Computed values

compound  space group  system  method  remark  energy of substitution [eV]
rhombohedral Sb2 Sn1 Te4  R-3m  cobalt-for-tin substitution (Co_Sn), 1 out of 4  LDA  doubtful: it includes the strain energy of another functional's geometry  1.86
monoclinic Mo1 O5 V1  Cm  selenium-for-oxygen substitution (Se_O) (next to 1 Mo), 1 out of 20  HSE  doubtful: it includes the strain energy of another functional's geometry  3.30
trigonal Pt2 S2 Se4 Ti1  P-3m1  chlorine-for-selenium substitution (Cl_Se) (site 1 of 2), 1 out of 16  optB88-vdW  doubtful: it includes the strain energy of another functional's geometry  0.00
orthorhombic Hg3 Mg1 Se2 Te2  Pmm2  phosphorus-for-selenium substitution (P_Se) (next to 4 Hg), 1 out of 8  r2SCAN+D4+SOC  doubtful: it includes the strain energy of another functional's geometry  1.12
rhombohedral As1 Sb1 Sc2  R-3m  germanium-for-antimony substitution (Ge_Sb), 1 out of 7  GGA-PBEsol  -  0.72
VNi2Al  Fm-3m  Zn substituting for Al, 1 in 8  MACE-MPA-0 (machine-learned potential)  -  0.83
CoAl5  P-3m1  Ga substituting for Al (site 2 of 3), 1 in 20  HSE  doubtful: it includes the strain energy of another functional's geometry  0.26
cubic CsYbBr3  -  iodine-for-bromine substitution (I_Br), 1 out of 24  rVV10  doubtful: it includes the strain energy of another functional's geometry  0.72
trigonal Al3 As3 B5 P5  P3m1  selenium-for-phosphorus substitution (Se_P) (site 1 of 5), 1 out of 15  HSE  doubtful: the cells may differ in a second way, such as a distortion that only some of them made, so their differences needn't come from the stated change  1.58
tetragonal Au8 Ti1  I4/mmm  platinum-for-gold substitution (Pt_Au) (next to 11 Au and 1 Ti), 1 out of 24  PET-OMat-S (machine-learned potential)  -  -0.25
monoclinic La1 Ni2 O4  C2/c  zirconium-for-lanthanum substitution (Zr_La), 1 out of 4  HSE  doubtful: it includes the strain energy of another functional's geometry  -1.40
cubic Ba2 Mn1 O6 U1  Fm-3m  tungsten-for-uranium substitution (W_U), 1 out of 4  HSE  doubtful: it includes the strain energy of another functional's geometry  3.16